Calculated properties

r2SCAN+D3(BJ) gives C8H6O2 in P21/c, monoclinic a theoretical density of 1.407 g/cm3, an average nearest-neighbor distance ⟨d_NN⟩ of 1.149 angstrom, an a-axis lattice constant of 7.458 angstrom, a cell length b of 5.168 angstrom, a length of lattice vector c of 9.100 angstrom and a conventional unit-cell parameter β of 115.5 deg.